When Na4TeO5 [I4] is calculated with HSE, the computed band gap is 3.56 eV.